Simulation summary

Task: estimate the HISS result for CrB-type VB (-2.4% uniaxial strain along [010], other dimensions held).
Answer: density of states within about 0.2 eV of the Fermi energy 0.182 states/eV per atom, mean Fermi speed 4.887 10⁵ m/s, E_strained − E_unstrained 12.82 meV per atom and uniaxial stress (+ tensile, − compressive) -20.38 GPa

Task: estimate the BLYP result for trigonal V₂SiMoC₄ in P3m1 (-1.5% biaxial strain in the (0001) plane).
Answer: density of states within about 0.2 eV of the Fermi energy 0.592 states/eV per atom, E_strained − E_unstrained 4.581 meV per atom and ⟨σ∥⟩ (tension positive) -3.928 GPa

Q: What does DFT-HSE06 give for tetragonal LaAgMgAl₄ in P4/mmm?
A: The density of states within about 0.2 eV of the Fermi energy is 0.362 states/eV per atom, the arithmetic mean of the Voigt and Reuss shear moduli is 44.09 GPa, the E_Hill is 107.9 GPa, the elastic stiffness c11 is 135.9 GPa, the elastic stiffness c12 is 12.60 GPa and the elastic stiffness c13 is 36.26 GPa.

Task: estimate the DFT-HSE06 result for PdCoO₂ delafossite (+1.5% uniaxial strain along [0001], other dimensions held).
Answer: density of states within about 0.2 eV of the Fermi energy 0.080 states/eV per atom, E_strained − E_unstrained 4.476 meV per atom and uniaxial stress (+ tensile, − compressive) 9.254 GPa

Task: estimate the DFT (LDA) result for trigonal In₂SiSTe₂ in P3m1 (remark: doubtful: it relaxed to a cell whose proportions differ from the given one's by over 8%).
Answer: density of states within about 0.2 eV of the Fermi energy 0.450 states/eV per atom

Task: estimate the LDA+SOC result for tetragonal TiRh₄Zn₂Mg in P4/mmm (on the lattice of TiRh4Zn2Al).
Answer: density of states within about 0.2 eV of the Fermi energy 0.380 states/eV per atom

Task: estimate the DFT-HSE06 result for rhombohedral PbSn in R3̄m (-3% uniaxial strain along [1-100], other dimensions held).
Answer: density of states within about 0.2 eV of the Fermi energy 0.125 states/eV per atom, E_strained − E_unstrained 6.193 meV per atom and uniaxial stress (+ tensile, − compressive) -1.837 GPa

Task: estimate the DFT-PBEsol result for LaNiCuSi in P63mc (on the lattice of SrNiCuSi).
Answer: density of states within about 0.2 eV of the Fermi energy 0.710 states/eV per atom

Task: estimate the r2SCAN+rVV10 result for L12 TiPt₃ in Pm3̄m (at 4 GPa).
Answer: density of states within about 0.2 eV of the Fermi energy 0.353 states/eV per atom and mean Fermi speed 2.895 10⁵ m/s

Q: What does HSE03 give for orthorhombic AgSn₂Te₃ in Immm (+1% uniaxial strain along [010])?
A: The density of states within about 0.2 eV of the Fermi energy is 0.357 states/eV per atom, the E_strained − E_unstrained is 0.611 meV per atom and the uniaxial stress (+ tensile, − compressive) is 0.811 GPa.

Task: estimate the MS-B86bl result for tetragonal Cu₂IrMg in P4/mmm.
Answer: density of states within about 0.2 eV of the Fermi energy 0.532 states/eV per atom and mean Fermi speed 5.129 10⁵ m/s

Task: estimate the WC result for IrRh2Pt in I-4m2.
Answer: density of states within about 0.2 eV of the Fermi energy 1.317 states/eV per atom and mean Fermi speed 4.158 10⁵ m/s

Task: estimate the DFT-r2SCAN result for tetragonal Mg₅Ni in P4/mmm.
Answer: density of states within about 0.2 eV of the Fermi energy 0.397 states/eV per atom, Drude plasma energy ħω_p averaged over directions 6.439 eV, basal-plane Drude plasma energy ħω_p 6.418 eV, Drude ħω_p (c-axis component) 6.481 eV, direction-averaged resistivity scaling figure of merit (ρ0λ) 11.10 10⁻¹⁶ Ω m² and resistivity–mean free path product in the basal plane 10.75 10⁻¹⁶ Ω m²

Q: What does AM05 give for hexagonal Ag₂LaZn₃ in P6/mmm?
A: The density of states within about 0.2 eV of the Fermi energy is 0.518 states/eV per atom.

Q: What does DFT-HSE06 give for orthorhombic Ir₃Zn in Cmmm?
A: The density of states within about 0.2 eV of the Fermi energy is 0.620 states/eV per atom, the mean Fermi speed is 5.725 10⁵ m/s, the arithmetic mean of the Voigt and Reuss shear moduli is 138.5 GPa, the E_Hill is 361.2 GPa, the Poisson's ratio from the Hill-averaged bulk and shear moduli is 0.304 and the isotropic aggregate VP is 5.072 km s⁻¹.

Q: What does DFT (LDA) give for orthorhombic TiMoSi in Fmmm?
A: The density of states within about 0.2 eV of the Fermi energy is 0.862 states/eV per atom.